Calculations on the silicon 2p3/2 core state in beta-strontium orthosilicate with HSE06 yield a VBM-referenced binding energy (BE) of 97.92 eV.
With r2SCAN, we obtain for AgScSnS4 in Imma (at 600 K) a median free path of the heat carriers of 23 nm, a κ-weighted median phonon speed of 2.1 km/s and a median τph (heat carriers) of 7.4 ps.
With r²SCAN+U, we obtain for CoO5Zn4 in P3m1, no. 156 (remark: without LO-TO splitting) a highest-frequency Γ mode without LO–TO splitting of 567 cm⁻¹.
With r2SCAN, we obtain for GeNa2O6Te in P-31c, no. 163 (300 K) a median vg of heat-carrying phonons along the κ_max direction of 2.8 km/s and a median phonon lifetime (heat-carrying modes, κ_max direction) of 8.2 ps.
Calculations on Ga4SiO8 in C2/m with r2SCAN yield a static k value of 11.
With HSE06 + spin-orbit coupling, we obtain for AgAsSe2 in R-3m a S (undoped, 300 K) of -97 μV/K, a S (undoped, 600 K) of -56 μV/K and a S (undoped, 900 K) of -44 μV/K.
Calculations on Mg3Mn4O7 in Immm with r²SCAN+U and HSE06 yield a static k value of 16.
With r²SCAN+rVV10, we obtain for C10H8CoN6O4S2 in P-1, no. 2 a first moment of the normalized cobalt partial phonon density of states of 199 cm⁻¹, a first moment of the normalized carbon partial phonon density of states of 841 cm⁻¹, a first moment of the normalized oxygen partial phonon density of states of 467 cm⁻¹, a first moment of the normalized nitrogen partial phonon density of states of 760 cm⁻¹, a first moment of the normalized hydrogen partial phonon density of states of 1667 cm⁻¹ and a first moment of the normalized sulfur partial phonon density of states of 220 cm⁻¹.
Calculations on B2GdRu2 in Fddd, no. 70 with r2SCAN yield a mean onsite force constant of the gadolinium atoms of 93 N/m, a mean onsite force constant of the ruthenium atoms of 292 N/m and a mean onsite force constant of the boron atoms of 190 N/m.
Calculations on free carriers (electrons) in emplectite BiCuS2 with HSE06 + spin-orbit coupling yield a thermopower S with 1e+18 carriers/cm³ at 600 K of -687 μV/K, a thermopower S with 1e+19 carriers/cm³ at 600 K of -490 μV/K, a thermopower S with 1e+20 carriers/cm³ at 600 K of -301 μV/K and a thermopower S with 1e+21 carriers/cm³ at 600 K of -138 μV/K.
Calculations on O6PtSr4 in R-3c, no. 167 with r2SCAN yield a linear thermal expansion coefficient αa at 300 K of 12.9 10⁻⁶/K, a thermal expansion coefficient along the b axis at 300 K of 12.9 10⁻⁶/K and an axial thermal expansivity αc at 300 K of 9.8 10⁻⁶/K.
With HSE06 + spin-orbit coupling, we obtain for holes in the valence band of chalcopyrite cadmium germanium phosphide a thermopower S with 1e+18 carriers/cm³ at 900 K of 652 μV/K, a thermopower S with 1e+19 carriers/cm³ at 900 K of 456 μV/K, a thermopower S with 1e+20 carriers/cm³ at 900 K of 272 μV/K and a thermopower S with 1e+21 carriers/cm³ at 900 K of 126 μV/K.
Calculations on CuInMg2Se4 in Cm, no. 8 (300 K) with r²SCAN+rVV10 yield a median free path of the heat carriers of 61 nm, a κ-weighted median phonon speed of 1.8 km/s and a median τph (heat carriers) of 29 ps.
With r²SCAN + spin-orbit coupling, we obtain for holes in the valence band of CdCu2S2SiTe2 in C2, no. 5 (remark: The undoped crystal's own electrons and holes change the coefficient by 10 μV/K or more up to 10¹⁸ per cm³ at 900 K, and the second set's often at heavier doping and lower temperature too. Those values hang on the gap, and on giving electrons and holes the same relaxation time. r2SCAN usually makes a gap too narrow. HSE06 gives these bands a gap of 1.55 eV) a thermopower S with 1e+18 carriers/cm³ at 600 K of 599 μV/K, a thermopower S with 1e+19 carriers/cm³ at 600 K of 405 μV/K, a thermopower S with 1e+20 carriers/cm³ at 600 K of 240 μV/K and a thermopower S with 1e+21 carriers/cm³ at 600 K of 127 μV/K.
With r²SCAN+rVV10 and r²SCAN, we obtain for BaCaMgPSb in Cmc21, no. 36 an elastic constant C11 of 90.4 GPa, an elastic constant C12 of 33.9 GPa, an elastic constant C13 of 28.4 GPa, an elastic constant C22 of 61.1 GPa, an elastic constant C23 of 26.5 GPa and an elastic constant C33 of 55.1 GPa.
With HSE06 + spin-orbit coupling, we obtain for free carriers (electrons) in H8Mg2Na2Ru in Pbam, no. 55 a maximum S²σ/τ at 300 K of 13 ×10¹⁰ W/(m K² s), a maximum S²σ/τ at 600 K of 30 ×10¹⁰ W/(m K² s) and a maximum S²σ/τ at 900 K of 49 ×10¹⁰ W/(m K² s).